Simulation summary

film of Tl(0001) on LiF(001) (rock salt type)
functional: r2SCAN+rVV10
spacing: 3.18 Å

Zn(0001) on SiO2(001) (α-cristobalite structure)
functional: r2SCAN+rVV10
spacing: 2.72 Å

Pb(001) on MgO(001) (rock salt structure)
functional: r2SCAN+rVV10
spacing: 3.28 Å

monolayer SnSe on V(100)
functional: r2SCAN+rVV10
remark: the sheet didn't stay whole
spacing: 1.355 Å

film of Ag(111) on Sr-terminated SrMoO<sub>3</sub>(001) (cubic perovskite type)
functional: r2SCAN+rVV10
spacing: 3.08 Å

film of Al(111) on LiAlO<sub>2</sub>(100) (γ-LiAlO2 type)
functional: r2SCAN+rVV10
spacing: 2.28 Å

film of Bi(0001) on Li<sub>2</sub>CO<sub>3</sub>(001) (zabuyelite type)
functional: r2SCAN+rVV10
spacing: 3.15 Å

Bi(01-12)/1L GaSe
functional: r2SCAN+rVV10
spacing: 3.391 Å

film of CuZn(110) on KBr(001) (rock salt type)
functional: r2SCAN+rVV10
spacing: 3.22 Å

film of Sn(100) on MgAl<sub>2</sub>O<sub>4</sub>(001) (spinel type)
functional: r2SCAN+rVV10
spacing: 3.09 Å

Cd(0001) on MgO(001) (rock salt structure)
functional: r2SCAN+rVV10
spacing: 3.04 Å

film of Ag(001) on BaO-terminated BaTiO<sub>3</sub>(001) (cubic perovskite type)
functional: r2SCAN+rVV10
spacing: 3.10 Å